First-principles data

crystal; case; functional; remark; height of the +3/+2 charge-state transition level above the valence band maximum of monoclinic HfO₂ [eV]
O vacancy with added H near the interface of monoclinic HfO₂(001) on amorphous SiO₂; a-SiO₂ side of interface 1, d = 0.6 Å; hybrid DFT (HSE06); "one site in one model; a metastable level; the passivant doesn't stay bonded at the defect; a nearby site is lower; a lower state of another sort isn't counted; includes a wider rearrangement of the stack; this method missed its lab check"; 4.18